First-principles data

[r²SCAN, of the electrons alone, at long wavelengths] orthorhombic perovskite strontium hafnate (Pnma): real part of the refractive index = 2.020, refractive index anisotropy (Δn) = 0.009
[r²SCAN, of the electrons alone, at long wavelengths] K2Hf(BO3)2 (R-3m): real part of the refractive index = 1.721, refractive index anisotropy (Δn) = 0.150
[r²SCAN, of the electrons alone, at long wavelengths] Cs2InF5 (Cmmm): real part of the refractive index = 1.480, refractive index anisotropy (Δn) = 0.019
[PBEsol, of the electrons alone, at long wavelengths] Na3Cu3P2 (R-3m): real part of the refractive index = 3.824, refractive index anisotropy (Δn) = 1.432
[r²SCAN, of the electrons alone] Ba2TiSi2O8 (P4bm): real part of the refractive index = 1.778, refractive index anisotropy (Δn) = 0.030 [experimental value: refractive index = 1.775 (fresnoite), size of the birefringence = 0.01 (fresnoite, single crystal, at 589 nm, synthetic)]
[r²SCAN, of the electrons alone, at long wavelengths] Sr2CoTaO6 (Fm-3m): real part of the refractive index = 2.366, refractive index anisotropy (Δn) = 0.000
[r²SCAN, of the electrons alone] CsCu2Br3 (Cmcm): real part of the refractive index = 1.874, refractive index anisotropy (Δn) = 0.089
[r²SCAN, of the electrons alone, at long wavelengths] K2Nb2Si3O12 (P-6): real part of the refractive index = 1.674, refractive index anisotropy (Δn) = 0.251
[r²SCAN, of the electrons alone] Cu3VTe3Se (R3m): real part of the refractive index = 3.095, refractive index anisotropy (Δn) = 0.093
[r²SCAN, of the electrons alone] Rb2HfF6 (P-3m1): real part of the refractive index = 1.460, refractive index anisotropy (Δn) = 0.016
[r²SCAN, of the electrons alone, at long wavelengths] NaSrTi2VSiO10 (C2): real part of the refractive index = 2.077, refractive index anisotropy (Δn) = 0.212
[r²SCAN, of the electrons alone, at long wavelengths] K2SnO3 (Pnma): real part of the refractive index = 1.714, refractive index anisotropy (Δn) = 0.123
[r²SCAN, of the electrons alone, at long wavelengths] zinc cadmium selenocyanate (I-4): real part of the refractive index = 1.847, refractive index anisotropy (Δn) = 0.073
[r²SCAN, of the electrons alone] NaLaO2 (R-3m): real part of the refractive index = 1.896, refractive index anisotropy (Δn) = 0.235
[r²SCAN, of the electrons alone, at long wavelengths] BaCaTi2O6 (R3): real part of the refractive index = 2.313, refractive index anisotropy (Δn) = 0.089
[r²SCAN, of the electrons alone, at long wavelengths] Cs2LaI3Br2 (Cmcm): real part of the refractive index = 1.871, refractive index anisotropy (Δn) = 0.120
[r²SCAN, of the electrons alone, at long wavelengths] Na2CO3 (C2/m): real part of the refractive index = 1.508, refractive index anisotropy (Δn) = 0.145 [experimental value: refractive index = 1.535 (powder)]
[r²SCAN, of the electrons alone, at long wavelengths] ErAlO3 (Pnma): real part of the refractive index = 1.945, refractive index anisotropy (Δn) = 0.035
[r²SCAN, of the electrons alone, at long wavelengths] NaBeAlN2 (P2/m): real part of the refractive index = 2.011, refractive index anisotropy (Δn) = 0.041
[r²SCAN, of the electrons alone, at long wavelengths] hexagonal perovskite Ba5Nb4O15: real part of the refractive index = 2.154, refractive index anisotropy (Δn) = 0.131
[r²SCAN, of the electrons alone, at long wavelengths] Ba3CdNb2O9 (P-3m1): real part of the refractive index = 2.149, refractive index anisotropy (Δn) = 0.033
[HSE06, of the electrons alone, at long wavelengths] ThAg2As2 (P-3m1): real part of the refractive index = 3.815, refractive index anisotropy (Δn) = 0.186
[r²SCAN, of the electrons alone, at long wavelengths] NaAs (P212121): real part of the refractive index = 2.898, refractive index anisotropy (Δn) = 0.548
[r²SCAN, of the electrons alone, at long wavelengths] IO2F (Cc): real part of the refractive index = 1.821, refractive index anisotropy (Δn) = 0.237